Compound, Space group, System, Functional, Remark, Result
Pb6SSe4Te, P3m1, -, GGA-PBEsol, -, atomic volume 28.7 A^3/atom
LuRuSn, #129, using the LaRuSn cell parameters, HSE12s, -, density of states N(E) averaged over approximately EF ± 0.2 eV 0.608 states/eV per atom
RhCu, #99, -, BLYP, -, atomic volume 14.0 A^3/atom
TaB2F8, #12, -, r²SCAN, "doubtful: a missing or small moment may come from starting with too little spin, or none", density of states N(E) averaged over approximately EF ± 0.4 eV 0.425 states/eV per atom